- a free-standing (111) film of 6 cation layers cut from cubic (fluorite, Fm-3m) CeO2, 1×2 cell, bare: r2SCAN+rVV10 (remark: not checked against measurements) separation of cation layers 1 and 2 (layer 1 outermost, mean of the two faces) 3.111 Å, separation of cation layers 2 and 3 (layer 1 outermost, mean of the two faces) 3.135 Å, separation of cation layers 3 and 4 (layer 1 outermost, mean of the two faces) 3.133 Å
- SH/H-terminated Ge(100)-(2×1) (one of each per dimer, all SH on the same side of the dimer row), band of the S-H stretch of weakly hydrogen-bonded SH bonded to Ge (one mode per cell) at the reacting site before the step S-H* + HfCl4 → S-HfCl3* + HCl, cell area 1.3 nm²: rev-vdW-DF2 (remark: not checked against measurements) IR intensity per cell with the field normal to the surface 0.1 km/mol
- bare Ta(110) slab, C atom (in C2H5Ga; bonded to 2 H, C and Ga) of reacted GaEt3 (split into C2H5Ga (on Ta), C2H5 (on Ta), C2H4 (on Ta) and H (on Ta)), coverage = 0.81/nm2: RPBE ΔSCF on r2SCAN+rVV10 geometries (remark: not checked against measurements; other products may be lower; a charge-transfer final state, so the main line may lie higher) core-level C 1s binding-energy shift (relative to C bonded to 2 H, C and Ga in gaseous GaEt3, after adding the adsorbate-free surface's work function) -0.86 eV
- SiO<sub>2</sub>/Si<sub>3</sub>N<sub>4</sub>, Si atom (bonded to 4 N at 1.70 to 1.75 Å; 2.8 Å from the defect's centre; 6.2 Å into the amorphous Si3N4 from the other interface) at interstitial Si (charge +2; 6.8 Å into the amorphous Si3N4 from the interface) in a stack: HSE06 ΔSCF (remark: atoms' shifts narrowly missed their lab check; one small model of the interface; includes a wider rearrangement of the stack; a bond of the stack has broken; the frozen core made Si's shifts 12% too large in test molecules; not converged with the cell's size) XPS binding-energy shift of Si 2p from the same atom's defect-free value 0.29 eV
- bare TiN(100), N atom (in C12H29N3Ta; bonded to 2 C and Ta, and to Ti of the surface) of the adsorbed product of the step Ta(NtBu)(NEt2)3 → Ta(NtBu)(NEt2)2* + NEt2*, coverage 0.86 per nm²: r2SCAN on r2SCAN+rVV10 geometries (remark: the product may have lower forms; the hole is probably overscreened in this small cell) Bader charge on N in the core-hole state, including the charge of the hole -1.20 e, Bader electrons gained by the adsorbate upon core-hole creation (overestimates the charge transfer) 0.71
- wurtzite BeO (P63mc), F on O's site, net spin 1 μB at charge -2 and 0 μB at charge -3, in a metastable form at charge -3: HSE06 hybrid DFT (remark: one charge is never the lowest (negative U); such energies were too low in their lab check) vertical optical ionization energy, electron to the conduction band, initial charge state -3 2.35 eV, vertical PL energy, valence band hole captured by the defect at q = -3 7.21 eV
- fluorinated wurtzite ZnO(10-10), with 11.9 F per nm², surface F atom (bonded to Zn, and to Mo of the adsorbate; 0.1 Å below the adsorbate-free surface's top heavy atom) beside intact adsorbed MoO2Cl2, coverage 0.75 per nm²: r2SCAN ΔSCF on r2SCAN+rVV10 geometries (remark: its lab check passed, but had no case like this; the surface is metastable, as it has a lower form; partly dissociated, with a bond stretched by over 18%; at best metastable, as a reacted form is lower; a bond of the surface opens) F 1s binding energy (referenced to the vacuum level of the adsorbate-free surface, calibrated to one measured line) 691.43 eV
- the gas-phase abstraction Al(CH3)2Cl + F → Al(CH2)(CH3)Cl + HF: transition-state theory with Eckart tunneling on r2SCAN-D4//ωB97X-D3(BJ) (remark: in ωB97M-V at 300 °C it's limited by collisions, so only an upper bound; overstated, as the saddle lies below the reactants; the pair may be trapped as a complex) log10(k<sub>∞</sub>/cm³ molecule⁻¹ s⁻¹) at 100 °C -9.3, log10(k<sub>∞</sub>/cm³ molecule⁻¹ s⁻¹) at 200 °C -9.2, log10(k<sub>∞</sub>/cm³ molecule⁻¹ s⁻¹) at 300 °C -9.2, log10(k<sub>∞</sub>/cm³ molecule⁻¹ s⁻¹) at 400 °C -9.1
- perovskite SrZrO<sub>3</sub> with 2 substitutional Nb_Zr and 1 V_Sr in 8 formula units, lowest-energy configuration found, zero stress, space group P1, pseudocubic axes a ≤ b ≤ c, single-domain response at 0 K and constant strain: DFT-LDA (remark: the same calculation in r2SCAN+rVV10 missed its lab check; the cell is polar, so this may be a frozen ferroelectric's response) ⟨ε<sub>s</sub>⟩ 46.5, static dielectric constant along a 49.1, total (electronic + ionic) dielectric constant along b 46.8, c-axis static dielectric constant 43.6
- CdTe (F-43m), interstitial Na at the Cd core of the Frank partial of interstitial type, partial with b = 1/3⟨111⟩ bounding a (111) stacking fault, ξ ∥ ⟨110⟩, lowest-energy core of those found, 1 defect per 18.5 Å of line length: HSE06 on r2SCAN geometries (remark: the same calculation in r2SCAN missed its lab check in Si; the core shifts or is rebuilt, so it depends on the defects' spacing; includes the potential of a charged line, which depends on the cell) defect–dislocation interaction energy at defect charge q = +1, with attraction counted as positive 0.50 eV
- alpha-Al2O3 (R-3c), As on Al's site, net spin 0 μB at charge 0 and 1 μB at charge -1: r2SCAN meta-GGA (remark: other motions may carry the capture; such barriers missed their lab check, and real ones can be far lower) E<sub>b</sub> (Marcus), hole capture, q = -1 1.08 eV
- a Si vacancy with added 2 H near the interface of SiO2 on Si0.75Ge0.25(001) strained to Si, 3.5 Å into the Si0.75Ge0.25 from interface 1: r2SCAN meta-GGA (remark: one site in one model; a nearby site is lower; a lower state of another sort isn't counted; not checked against measurements) −ΔE for the capture of 2 free H atoms, with q = -2 before and after capture 5.83 eV, binding energy vs. 2 free H atoms (bound if > 0), Fermi energy at the conduction-band minimum of Si<sub>0.75</sub>Ge<sub>0.25</sub> 5.99 eV
- adsorbate-free Al(111) surface, ordered monolayer of the sulfonic acid C10H5F17O3S (R-SO3H → RSO3* + ½ H2, R = 1H,1H,2H,2H-perfluorodecyl), 2.9 molecules/nm², 1 per cell: optB88-vdW on rev-vdW-DF2 geometries (remark: not checked against measurements; noisy by about 0.05 eV) bare-surface work function Φ<sub>0</sub> 4.20 eV
- amorphous In-Ga-Zn oxide (In:Ga:Zn = 1:3:6), O atom (bonded to 3 Ga; 3.18 Å from the defect) at an O vacancy (charge +2; the missing O was bonded to 1 Ga and 2 Zn; nearest metals Zn at 1.8 Å, Ga at 2.4 Å, Zn at 2.5 Å, Zn at 2.7 Å and Ga at 2.8 Å): r2SCAN meta-GGA (remark: such values missed their lab check; a learned potential made the glass; includes a lasting rearrangement of the glass) ¹⁷O quadrupole coupling C_Q (eQV_zz/h) 5.30 MHz, quadrupolar asymmetry 0.54
- Mo (Im-3m), ordered alloy formed by replacing 1 out of every 16 Mo atoms with Al, uncharged Mo<sub>15</sub>Al ordered cell, symmetry Pm-3m, pulled along [100] under uniaxial stress: RPBE true stress at 1% tensile strain 3.10 GPa, true stress at 2.5% tensile strain 7.41 GPa, true stress at 5% tensile strain 13.7 GPa, true stress at 7.5% tensile strain 18.6 GPa, true stress at 10% tensile strain 22.1 GPa, true stress at 12.5% tensile strain 23.5 GPa
- wurtzite AlN, Ca<sub>Al</sub>-Ga<sub>Al</sub> complex, charge +1, spin 1, about C1 symmetry, nucleus: Ga with 4 N at 1.92 to 1.95 Å, part of the defect, 1.95 Å from the atom with the most spin: PBEsol on HSE06 geometries ⁶⁹Ga nuclear quadrupole coupling eQV_zz/h 15.7 MHz, net spin within the atom's Voronoi cell -0.002 electrons
- product adduct in the gas-phase ligand-exchange reaction of TaH<sub>2</sub>(CH<sub>3</sub>)Cl<sub>2</sub> with AlH<sub>3</sub> to give TaH<sub>3</sub>Cl<sub>2</sub> and AlH<sub>2</sub>(CH<sub>3</sub>), in the singlet electronic state: ωB97M-V//ωB97X-D3(BJ) (remark: not checked against measurements) 298 K enthalpy referenced to the isolated reactants -160.8 kJ/mol
- aqueous [Ru(C2H6NO)(C2H7NO)(H2O)2]²⁺, octahedral, doublet, ligand bound by 1 alcohol O, 1 alcohol OH and 2 amine N, protonated at coordinated alcohol O; ligand, in any protonation state: ethanolamine: B3LYP-D4/C-PCM with 12 explicit outer waters mean Ru–O bond length (alcohol O of the ligand) 1.951 Å, average Ru–N(amine) bond length 2.080 Å, average Ru–alcohol OH distance 2.138 Å, d<sub>avg</sub>(Ru–OH₂) 2.098 Å, H-bond count with outer waters (solute as donor) 8, number of hydrogen bonds accepted from outer-sphere water molecules 2
- a-InGaZnO<sub>4</sub> (low density, 5.53 g/cc), O atom (bonded to 1 In and 3 Zn; 3.12 Å from the defect) at interstitial H (charge +1; as a hydroxyl; nearest metals Zn at 2.4 Å, Ga at 2.7 Å, Zn at 2.8 Å, Ga at 2.8 Å and Zn at 2.9 Å): r2SCAN meta-GGA (remark: not checked against measurements; a learned potential made the glass; without the cell's charged background, about 0.2 eV higher per unit of positive charge; with the core hole its sign may differ) initial-state O 1s core-level shift (CLS) from the mean O binding energy in the defect-free film 0.36 eV, initial-state O 1s core-level binding energy shift relative to the same atom in the defect-free structure 0.12 eV
- (001)-oriented anatase TiO<sub>2</sub> after surface hydroxylation (4.7 × 10¹⁴ terminal OH groups/cm²), Mo atom (bonded to O and 4 Cl, and to O of the surface) of intact adsorbed MoOCl4, coverage = 0.78/nm2: r2SCAN ΔSCF on r2SCAN+rVV10 geometries (remark: not checked against measurements; the real surface's full reconstruction is left out; less sure, as electrons probably drifted into a level that the hole pulls down; less sure for a transition metal in a compound) Mo 3d5/2 core-electron binding energy shift (ΔCEBE) from Mo attached to O and 4 Cl in gaseous MoOCl<sub>4</sub> -1.30 eV, CLS_FS of Mo 3d5/2 with respect to Mo bonded to O and 4 Cl in gaseous MoOCl<sub>4</sub> -1.21 eV
- elementary reaction Ti(CH<sub>3</sub>)Cl<sub>3</sub>* → Ti(CH<sub>2</sub>)Cl<sub>3</sub>* + H* on the Si-terminated (111) surface of C54-phase TiSi<sub>2</sub> at a preadsorbed Ti coverage of 17.6 nm⁻², surface cell area 1.36 nm²: harmonic transition-state theory on rev-vdW-DF2 (remark: this method missed its lab check on clean surfaces' barriers; the program warned about an electronic state; may be too fast, as any rise to the separated fragments isn't counted) log10 γ at 300 °C, γ = reaction probability per gas-surface collision 0.0
- reaction of Sn(CH<sub>3</sub>)<sub>2</sub>F<sub>2</sub> with HF to form Sn(CH<sub>3</sub>)F<sub>3</sub> and CH<sub>4</sub> in the gas phase: ωB97M-V//ωB97X-D3(BJ) (remark: this method missed its lab check on activation energies) Δ‡H at 298 K (singlet PES, referenced to separated reactants) 93.0 kJ/mol
- wurtzite GaN, Ca<sub>Ga</sub>-Li<sub>Ga</sub> complex, charge -2, spin 1/2, about Cs symmetry, nucleus: Ca with 5 N at 2.19 to 2.93 Å, part of the defect, 2.19 Å from the atom with the most spin: DD-PBE0 on HSE06 geometries (remark: the isotropic part lacks core polarization) a<sub>iso</sub> for calcium-43 -21.8 MHz, anisotropic ⁴³Ca hyperfine constant b (A∥ = a + 2b) -6.81 MHz
- HF-mediated Si–Ge bond scission in the SiGe model cluster Si(GeH<sub>3</sub>)(OH)<sub>2</sub>-GeH<sub>3</sub> in water, explicit solvation by 4 further H2O, 1 mol dm⁻³ etchant, by an associative mechanism: r2SCAN-D4/SMD//B3LYP-D4 (remark: this method missed its lab check; in ωB97M-V/SMD it lies below a neighboring minimum, so is no barrier from that side) free energy of the H-transfer transition state TS3 relative to the isolated reactants at 25 °C 19.6 kJ/mol